Computed values

| Formula | System | Functional | Remark | Result |
|---|---|---|---|---|
| (2×1) Si(001) with H termination everywhere else | band of the bend of GeH bonded to three Si (2 modes per cell) at the reacting site before the step Br* + H* → HBr(g) (at neighbouring atoms of two dimers in one row (Ge-Br and Ge-H)), lateral cell size 2.4 nm² | rev-vdW-DF2 | not checked against measurements | infrared intensity (per cell, field normal to the surface) 0.1 km/mol |
| (101) surface of α-cristobalite SiO2 with 4.9 Q³ silanols/nm² | band of the symmetric N-C stretch of CH3 bonded to N (2 modes per cell) at the reacting site after the step O-H* + Mo(NMe2)4 → O-Mo(NMe2)3* + HNMe2, lateral cell size 1.6 nm² | PBEsol | not checked against measurements; the product may have lower forms | infrared intensity (per cell, field normal to the surface) 4.1 km/mol |
| β-Si3N4(0001) with 6.0 NH2/nm² and 6.0 NH/nm² | band of the scissor of NH2 bonded to Si (2 modes per cell) at the reacting site after the step N-H* + RuCp2 → N-Ru(C5H5)* + CpH, lateral cell size 1.5 nm² | HSE06-D3(BJ) | not checked against measurements; the product may have lower forms | infrared intensity (per cell, field normal to the surface) 14 km/mol |
| HfO2(001) (monoclinic, hydroxylated, 7.6 bridging OH/nm²) | band of the O-H stretch of hydrogen-bonded OH bonded to two Hf (the 2nd highest in wavenumber of 3 such; one mode per cell) at the reacting site before the step O-H* + (O)2HfCl2* → (O)3HfCl* + HCl (earlier: HfCl4 binds at O-H and loses Cl as HCl, then the grafted group loses Cl as HCl to another O-H; one surface proton had also moved), lateral cell size 1.1 nm² | PBEsol | not checked against measurements | infrared intensity (per cell, field normal to the surface) 3.6 km/mol |
| amorphous InGaZnO4 with a surface OH density of 6.9 nm⁻² | band of the O-H stretch of hydrogen-bonded OH bonded to Ga (one mode per cell) at the reacting site before the step O-ZrCl3* + H2O → O-ZrCl2(OH)* + HCl (earlier: ZrCl4 binds at O-H and loses Cl as HCl), lateral cell size 1.2 nm² | rev-vdW-DF2 | not checked against measurements; one small patch, and a learned potential made the glass; other bonds also changed, which the equation doesn't show | infrared intensity (per cell, field normal to the surface) 0.8 km/mol |
| Ru(0001), with a quarter layer of O in hcp hollows (2×2) | band of the C-H stretch of CH3 bonded to Al and Ru (the lower in wavenumber of 2 such; one mode per cell) at the reacting site after the step AlMe3 → AlMe2* + Me*, 1.0 nm² cell | PBEsol | not checked against measurements; the product may have lower forms | infrared intensity (per cell, field normal to the surface) 3.1 km/mol |
| bare Ge(100), with buckled dimers (p(2×2)) | band of the antisymmetric Si-C stretch of CH3 bonded to Si (mixed with the rock of CH3 bonded to Si; one mode per cell) at the reacting site after the step SiMe3(NMe2) → SiMe3* + NMe2*, 1.3 nm² cell | PBEsol | not checked against measurements; the product may have lower forms; rough, from few k-points | infrared intensity (per cell, summed over both in-plane directions) 16 km/mol |
| Mo(110) with no preadsorbed species | band of the bend of NH bonded to C and two Mo (the 2nd highest in wavenumber of 3 such; one mode per cell) at the reacting site after the step aniline → NHPh* + H* (aniline dissociates at a bond to H), lateral cell size 1.1 nm² | rev-vdW-DF2 | not checked against measurements; the product may have lower forms | infrared intensity (per cell, field normal to the surface) 7.6 km/mol |
| amorphous Al2O3 with a surface OH density of 7.2 nm⁻² | band of the O-H stretch of OH bonded to Al (the lower in wavenumber of 2 such; one mode per cell) at the reacting site before the step O-H* + HfCl4 → O-HfCl3* + HCl, lateral cell size 1.1 nm² | PBEsol | not checked against measurements; one small patch, and a learned potential made the glass; other bonds also changed, which the equation doesn't show; rough, from few k-points | infrared intensity (per cell, summed over both in-plane directions) 15 km/mol |